We ran B3LYP-D4/C-PCM on the sixth transition state in the aqueous cleavage of the Si-N bond of Si(NH2)3-NHSi(OH)3 (a cluster model of silicon nitride) by acid hydrolysis with H3O⁺ (3 further explicit waters, etchant at 1 mol/L, associative path; at this point: Si-N breaks) and found that its length of the Si–N bond to the leaving group is 2.652 Å and its modulus of the imaginary frequency ω_i is 101 cm^-1. We ran r2SCAN on polar orthorhombic (Pca21) Hf0.5Zr0.5O2 with Y on 6.25% of the cation sites, Sc on 6.25% of the cation sites and compensating vacancies on 3.12% of the O sites (stress-free, one quasi-random Hf14Zr14Y2Sc2O62 cell, single domain, axis 1 the long one and 3 along the polarization as counted from fluorite) (remark: not checked against measurements; the polar phase is strongly distorted; functionals disagree widely) and found that its e33 is 2.11 C/m². When antipolar orthorhombic (Pbca) Hf0.5Zr0.5O2 with La on 12.5% of the cation sites, Si on 6.25% of the cation sites and compensating vacancies on 3.12% of the O sites (stress-free, one quasi-random Hf13Zr13La4Si2O62 cell) is calculated with r2SCAN (remark: not checked against measurements), the pseudocubic short-axis length is 5.092 Å, the b_pc (a_pc ≤ b_pc ≤ c_pc) is 5.160 Å and the largest pseudocubic lattice parameter is 5.308 Å. We ran HSE06 on oxygen vacancy near the a-SiO2/a-InGaZnO4 interface (within a-InGaZnO4, 1.2 Å beyond interface 2, first shell of 3 In) (remark: one site in one model) and found that its net spin magnetic moment in charge state -2 is 0.00 Bohr magnetons and its minimum indium–indium separation across the vacancy in the -2 charge state is 2.90 Å.